1. ordered Ni5Ga1.5Al1.5 in Pm: DFT (PBE) volume 11.8 Å³/atom
2. Si4VZr in P2: MACE-MPA-0 (machine-learned potential) volume 14.5 Å³/atom
3. CNTi2 in R-3m, +4.5% [1-100] uniaxial strain: PET-MAD-S 1.6 (machine-learned potential) volume 10.1 Å³/atom
4. GeSi3 in P3m1, at 0.5 GPa: SevenNet-l3i5 (machine-learned potential) volume 21.1 Å³/atom